Simulation summary

DFT-PBEsol run on hexagonal GdHg3 [P63/mmc], (21-30) surface finished: workfunction = 4.08 eV
DFT-r2SCAN run on orthorhombic Sc6Ni2In [Immm], (110) surface, spin polarisation off finished: workfunction = 3.72 eV
DFT-r2SCAN run on V8MoCr2 [C2/m], (201) surface finished: workfunction = 3.84 eV
DFT-r2SCAN run on monoclinic Y2Ir2Si [C2/c], (11-1) surface finished: workfunction = 3.27 eV
DFT-r2SCAN run on Ti4BN2 [Cmcm], (001) surface finished: workfunction = 3.90 eV
DFT-r2SCAN run on cubic ScNi3 [Pm-3m], (111) surface finished: workfunction = 4.13 eV
DFT-r2SCAN run on cubic Ta2WRu [Fm-3m], (110) surface finished: workfunction = 4.71 eV
DFT-r2SCAN run on orthorhombic V3Mo2B6 [Cmmm], (131) surface finished: workfunction = 4.68 eV